Computed values

Within HSE06 hybrid DFT, KGaGeS4 (I-4, No. 82) is found to have a B0 of 25 GPa.
Within PBEsol+D3(BJ), BTeF (Amm2, No. 38) (remark: doubtful: it relaxed to a cell whose proportions differ from the given one's by over 8%) is found to have a B0 of 16 GPa.
La2Pt2Zn (Immm, No. 71) was studied in GGA-PBEsol, where its B0 equals 103 GPa.
NaAgF2 (P63/mmc, No. 194) was studied in GGA-PBEsol, where its B0 equals 62 GPa.